First-principles data

RbTl3Br4 (Cmmm)
functional: r2SCAN shifted to the HSE06 gap+SOC
calculated onset above band gap: 0.05 eV
onset of direct absorption at 10 per μm: 3.65 eV
direct absorption at 589 nm: 0.00 per μm
efficiency of an ideal solar cell 0.5 μm thick by direct absorption: 6.9 %

Au3SiBi (Pmn21)
functional: DFT-r2SCAN
electrons per atom (filled shells, Au 5d): 9.6
band centre from the Fermi level (filled shells, Au 5d): -4.83 eV
electrons per atom (filled shells, Si 3p): 3.1
band centre from the Fermi level (filled shells, Si 3p): -4.04 eV
electrons per atom (filled shells, Bi 6s): 1.9
band centre from the Fermi level (filled shells, Bi 6s): -11.02 eV